Calculated properties

r²SCAN run on Cl3Sc [Pm-3m] (remark: doubtful) finished: hole effective mass (harmonic mean over directions) = 1.668 m0
BLYP run on AlB2N2P [P3m1] (remark: doubtful) finished: hole effective mass (harmonic mean over directions) = 0.407 m0
LDA (VWN) run on O3-type CoNaO2 finished: hole effective mass (harmonic mean over directions) = 3.669 m0
TPSS run on orthorhombic CaCl2 [Pnnm] (remark: doubtful) finished: hole effective mass (harmonic mean over directions) = 2.251 m0
GGA-PBEsol run on rocksalt FNa [Fm-3m], uniaxial strain ε = -2% along [110] finished: hole effective mass (harmonic mean over directions) = 2.276 m0, E(ε) − E(0) = 1.193 meV atom⁻¹, uniaxial stress (tension positive) = -1.536 GPa
DFT-LDA run on AlAs, uniaxial strain ε = -2% along [111] finished: hole effective mass (harmonic mean over directions) = 0.246 m0, E(ε) − E(0) = 3.748 meV atom⁻¹, uniaxial stress (tension positive) = -2.680 GPa
DFT-LDA run on defect chalcopyrite Ga2S4Zn finished: hole effective mass (harmonic mean over directions) = 0.424 m0
PW91 run on ordered Ga0.5Al0.5P [P-4m2] finished: hole effective mass (harmonic mean over directions) = 0.270 m0
GGA-PBEsol run on antiperovskite Ca3NSb, same cell size and shape as Ca3NBi finished: hole effective mass (harmonic mean over directions) = 0.148 m0
GGA-PBE run on cubic BaCl2 finished: hole effective mass (harmonic mean over directions) = 1.270 m0
mBJ run on CNNaO [R3m] finished: hole effective mass (harmonic mean over directions) = 3.056 m0
GGA-PBEsol run on SeZn, +2% strain along the [001] axis, no transverse cell relaxation finished: hole effective mass (harmonic mean over directions) = 0.209 m0, E(ε) − E(0) = 2.182 meV atom⁻¹, uniaxial stress (tension positive) = 1.736 GPa; vs experimental value: unstrained SeZn (F-43m): hole mass 0.6 m_e (density-of-states)